Computed values

## Sn₂TiO₄ [P4₂/mbc]
DFT-r2SCAN results
volume per atom: 15 Å³ per atom